ordered CdSn0.5Ge0.5P0.5Sb1.5 [P1] by PET-OMAD-S (machine-learned potential) → shear modulus (Hill average) 20.21 GPa, Young's modulus (Hill average) 53.19 GPa, highest zone-centre vibration of the computed cell 324.6 cm⁻¹, energy of mixing from Cd2Sn2PSb3 and Cd2Ge2PSb3 in the C2 structure 1.867 meV/atom, Poisson's ratio (Hill average) 0.316, longitudinal speed of sound in a polycrystal 3.656 km/s
NiAl4 (110) surface [I4/mmm], 3.9 Å thick film by HSE06 → density of states within about 0.2 eV of the Fermi level 0.460 states/eV per atom